DFT-PBEsol run on WRu2Co [P4/mmm] finished: atomic volume = 13.1 Å3/atom